Computed values

Ca2Ag3Au4 (space group Fmmm) | DFT-r2SCAN | ρλ figure of merit along the worst transport axis: 19.8 ×10⁻¹⁶ Ω m²
Ru3Sc3Ge2Si (space group P-62m) | DFT-r2SCAN | ρλ figure of merit along the worst transport axis: 375 ×10⁻¹⁶ Ω m²